GGA-PBEsol gives orthorhombic VAl2Fe in Cmme, no. 67 a density ρ of 5.186 g/cm^3, an average nearest-neighbour interatomic distance of 2.533 angstrom, a unit cell dimension a of 5.582 angstrom, a unit-cell edge length b of 6.576 angstrom and a c-axis lattice parameter of 5.609 angstrom.
GGA-PBEsol predicts that orthorhombic Pb2SnSTeSe in Cmcm, no. 63 has a heat of formation of -0.39 eV per atom.
HSE06+D3 predicts that C14H18Ag2Cl4N2 in C2/m (+3% biaxial strain in the (001) plane) has a theoretical smallest valence-to-conduction band gap at the same k-point of 1.799 eV, a total energy per atom referenced to zero strain of 0.942 meV/atom and an average of the two in-plane principal stresses (tension taken as positive) of 0.583 GPa.
r²SCAN predicts that rutile-type NiF2 has a largest atomic spin magnetic moment of 1.739 μ_B. In experiments on it, the ordered moment is 2 μB (rutile, for Ni).